MgCdSn2O6 (space group Pmn21)
functional: PBE
electron effective mass m*: 0.20 m_0

Ba2SbTaO6 (space group Fm-3m)
functional: PBE
electron effective mass m*: 0.67 m_0

K4TeO5 (space group P-1)
functional: PBE
electron effective mass m*: 0.50 m_0

tetragonal YLiO2 (space group I4_1/amd)
functional: TPSS
electron effective mass m*: 0.47 m_0

Y4SiO8 (space group C2/m), at 1.5 GPa
functional: r²SCAN
electron effective mass m*: 0.57 m_0

Cd4HgZnS6 (cadmium mercury zinc sulfide) (space group Cm), at 1 GPa
functional: LDA
electron effective mass m*: 0.08 m_0

half-Heusler NiHfSi
functional: PBEsol
electron effective mass m*: 0.60 m_0

La2YAl3O9 (lanthanum yttrium aluminum oxide) (space group P4/mmm), +0.75% biaxial strain in the (001) plane
functional: r²SCAN
electron effective mass m*: 0.54 m_0